{"formula": "fluorine-terminated m-HfO2(001) with a bridging F density of 7.6 nm⁻²", "case": "F atom (bonded to Mo, and to Hf of the surface; one of 3 alike) of intact adsorbed MoF6, surface coverage 0.95 nm⁻²", "xc": "PBEsol ΔSCF on r2SCAN+rVV10 geometries", "remark": "not checked against measurements; one of several forms of this termination; the surface is metastable, as it has a lower form; partly dissociated, with a bond stretched by over 18%; at best metastable, as a reacted form is lower", "chemical shift ΔEb of the fluorine 1s binding energy relative to fluorine bonded to molybdenum in MoF6 vapour [eV]": -2.10}
{"formula": "hydroxyl-covered hexagonal La2O3(0001) bearing 10.0 OH groups per square nanometer", "case": "F atom (bonded to La of the surface; accepting 2 H bonds from O) of reacted ClF3 (split into ClF2 (on La) and F (on La)), surface coverage 0.83 nm⁻²", "xc": "r2SCAN ΔSCF on r2SCAN+rVV10 geometries", "remark": "not checked against measurements; one of several forms of this termination; the surface is metastable, as it has a lower form; other products may be lower; a little less sure, as it converged slowly", "ΔBE F 1s vs. gaseous ClF3 reference averaged over 3 F atoms bonded to Cl [eV]": -5.84, "ΔBE_final(F 1s) vs. F bonded to Cl in gas-phase ClF3, averaged over 3 atoms of this kind [eV]": -1.69}
{"formula": "bare amorphous Al2O3", "case": "F atom (in F5W; bonded to W, and to Al of the surface; F-W 2.12 Å, F-surface Al 1.78 Å) of reacted WF6 (split into F5W (on Al and O) and F (on Al)), coverage 0.90 per nm²", "xc": "r2SCAN ΔSCF on r2SCAN+rVV10 geometries", "remark": "not checked against measurements; one small patch, and a learned potential made the glass; other products may be lower; less sure, as electrons probably drifted into a level that the hole pulls down", "chemical shift ΔEb of the fluorine 1s binding energy relative to fluorine bonded to tungsten in WF6 vapour [eV]": -0.71, "final-state contribution to the F 1s core-level shift relative to F bonded to W in gas-phase WF6 [eV]": -0.55}